Simulation summary

Crystal & Space group & Case & Theory & Remark & Result \\
\hline
Ni3Si2 & Cmcm & (1 0 0) surface plane & RPBE & on (100), next to Ni & dissociative adsorption barrier of gas-phase H2O (RPBE) 0.84 eV; dissociation barrier of adsorbed H2O (RPBE) 1.04 eV; RPBE energy of the H2O dissociation transition state relative to the gas-phase molecule and clean surface 0.84 eV; final-state energy E_FS for H2O dissociation (adjacent fragments, RPBE) 0.08 eV \\
ZrCu2P2 & P-3m1 & (01-11) surface & RPBE & on (01−11), O next to Zr, H to P and Zr & dissociative adsorption barrier of gas-phase H2O (RPBE) 0.47 eV; dissociation barrier of adsorbed H2O (RPBE) 0.90 eV; RPBE energy of the H2O dissociation transition state relative to the gas-phase molecule and clean surface 0.47 eV \\
Zn8FeGa3O9N3 & P1 & (010) surface & RPBE & on the FeGaON side of (010), with the saddle 0.46 eV below the gas & dissociative adsorption barrier of gas-phase H2O (RPBE) 0.00 eV \\
Hf12Re5Os4Au5 & Cmmm & (1 0 0) surface plane & RPBE & on (100), next to Au & dissociative adsorption barrier of gas-phase H2O (RPBE) 1.43 eV; RPBE energy of the H2O dissociation transition state relative to the gas-phase molecule and clean surface 1.43 eV; final-state energy E_FS for H2O dissociation (adjacent fragments, RPBE) 1.05 eV \\
Zr3Pb2C2 & P-3m1 & (0001) surface plane & RPBE & on (0001), next to Pb & dissociative adsorption barrier of gas-phase H2O (RPBE) 1.84 eV; RPBE energy of the H2O dissociation transition state relative to the gas-phase molecule and clean surface 1.84 eV; final-state energy E_FS for H2O dissociation (adjacent fragments, RPBE) 1.50 eV \\
Ni2Ga3 & P-3m1 & (01-11) surface plane & RPBE & on (01−11), O next to Ga, H to Ni & dissociative adsorption barrier of gas-phase H2O (RPBE) 0.64 eV; dissociation barrier of adsorbed H2O (RPBE) 0.80 eV; RPBE energy of the H2O dissociation transition state relative to the gas-phase molecule and clean surface 0.64 eV; final-state energy E_FS for H2O dissociation (adjacent fragments, RPBE) -0.01 eV \\
Pt2Ti4N3 & P-3m1 & (0001) surface plane & RPBE & on (0001), next to Pt & dissociative adsorption barrier of gas-phase H2O (RPBE) 1.52 eV; RPBE energy of the H2O dissociation transition state relative to the gas-phase molecule and clean surface 1.52 eV \\
Ni7Ge3 & Cmmm & (0 1 0) surface plane & RPBE & on (010), next to Ni & dissociative adsorption barrier of gas-phase H2O (RPBE) 1.08 eV; dissociation barrier of adsorbed H2O (RPBE) 1.25 eV; RPBE energy of the H2O dissociation transition state relative to the gas-phase molecule and clean surface 1.08 eV \\